Computed values

| Compound | Space group | System | Theory | DOS near E_F (about ±0.4 eV) [states/eV per atom] |
|---|---|---|---|---|
| Ir₄La₂MgSi₃ | C222, orthorhombic | gold dopant on an iridium site (site 2 of 3), 1 in 12 | HSE06 | 0.447 |